Formula & Functional & Result \\
\hline
Al3Sc containing 3.7% hafnium in place of scandium & DFT (PBE) & antiphase boundary energy on the slip plane 510 mJ/m²; antiphase boundary energy γ_APB in the cross-slip plane 310 mJ/m²; lattice parameter change on solute addition -0.114 %; site-swap energy 3.28 eV \\
Al3Li containing 3.2% beryllium in place of aluminum & VASP (PBEsol), unrelaxed & antiphase boundary energy on the slip plane 130 mJ/m²; antiphase boundary energy γ_APB in the cross-slip plane 135 mJ/m²; lattice parameter change on solute addition -0.496 % \\